First-principles data

Crystal & Space group & Method & Drude plasma frequency [eV] & rms Fermi velocity ⟨v_F²⟩^(1/2) [×10⁵ m/s] & Interconnect figure of merit ρλ [×10⁻¹⁶ Ω m²] & ωp,min [eV] & Largest principal plasma frequency [eV] & Best-axis ρλ [×10⁻¹⁶ Ω m²] \\
\hline
hexagonal Hf3Ti3Sn & P63/m, No. 176 & DFT-r2SCAN & 1.37 & 1.33 & 38.2 & 1.35 & 1.40 & 36.9 \\